Simulation summary

r²SCAN run on W2C in P-31m, Mg migration by the vacancy mechanism, on W's site, paired with a vacancy of W (remark: not checked against measurements) finished: vacancy–solute binding energy, positive for attraction = 0.08 eV
HISS run on H interstitial in an amorphous In-Si mixed oxide (In:Si = 14:1 by moles of metal) (remark: a learned potential made the glass; not checked against measurements) finished: inter-sample SD of the (+1/-1) defect transition level from each charge state's minimum-energy site (non-hydride configurations excluded at q = -1) = 0.20 eV